- FeNi4 (C2/m), Pt substituting for Ni, 1 in 24: DFT (PBE) density of states within about 0.4 eV of the Fermi level 1.162 states/eV per atom, spin polarisation near the Fermi level -60.58 %, net spin moment of the cell 31.44 μB, largest spin moment on one atom 2.817 μB
- SnGe (Imm2), As substituting for Ge (site 2 of 5), 20% As: r2SCAN+rVV10 density of states within about 0.4 eV of the Fermi level 0.263 states/eV per atom
- K2WBr3Cl3 (Fmm2): DFT (PBEsol) (remark: doubtful) density of states within about 0.4 eV of the Fermi level 0.742 states/eV per atom
- copper (#225): vdW-DF-cx density of states within about 0.4 eV of the Fermi level 0.317 states/eV per atom
- IrPdGe (#157), Si replacing Ge (next to 3 Ir and 6 Pd), site fraction 1/9: DFT (PBE) density of states within about 0.4 eV of the Fermi level 0.673 states/eV per atom
- Ti3Se4 (P63/m), Te substituting for Se (4-fold site), 1 in 16: DFT (PBEsol) density of states within about 0.4 eV of the Fermi level 0.564 states/eV per atom
- TiTaNbC3 (P3m1), neutral Ta vacancy, 24-atom cell: r2SCAN meta-GGA density of states within about 0.4 eV of the Fermi level 0.254 states/eV per atom
- Si7CGe6 (#8), Ga replacing Si (site 3 of 7), doped with 14.3% gallium: GFN1-xTB (tight binding) density of states within about 0.4 eV of the Fermi level 0.230 states/eV per atom